Computed values

intermetallic Sr$_{2}$CaAl$_{3}$ (R$\bar{3}$m) by DFT (r2SCAN) → width of the hyperbolic range of photon energy 0.34 eV, chroma C* 6, lightness L* 80, redness a* 4, yellowness b* 4, least plasma energy over polarisations 1.16 eV
NbSbO$_{4}$ (Pna2$_{1}$) by r²SCAN+rVV10 → calculated band gap 2.91 eV; vs measured: band gap 3.12 eV (powder)
Mg3Hg (I4/mmm) by DFT (r2SCAN) → share of sunlight that a flat surface absorbs 15 %, plasmonic quality −ε1/ε2 at 300 nm 3.71, reflectance at 300 nm 84 %, transmittance of daylight through a film 10 nm thick 19 %, contrast of the reflectance between polarisations at 300 nm 5 points
spinel CuIn$_{5}$S$_{8}$ by DFT (r2SCAN) → formation energy -0.74 eV/atom
BiNbO$_{4}$ (bismuth orthoniobate) (C2/c) by r²SCAN+D4 → net magnetic moment 0.00 μB/atom
holmium scandium boride HoScB$_{4}$ (P6/mmm) by DFT (r2SCAN) → density 6.41 g/cm³, energy above competing phases 11 meV/atom, states at Fermi level 0.29 per eV per atom
intermetallic NaPd$_{2}$In (Fm$\bar{3}$m) by DFT (r2SCAN) → formation energy -0.40 eV/atom
gold aluminum selenide AuAlSe$_{2}$ (I$\bar{4}$2d) by DFT (r2SCAN) → net magnetic moment 0.00 μB/atom